First-principles data

PET-MAD-S 1.6 (machine-learned potential) run on tetragonal BaZnAsH (space group P4/nmm, No. 129) finished: elastic stiffness c44 = 34.19 GPa, ν (Hill average) = 0.208, polycrystalline longitudinal sound velocity = 3.881 km/s, transverse sound velocity vt of the polycrystalline aggregate = 2.357 km/s, Debye temperature from elastic constants = 279.7 K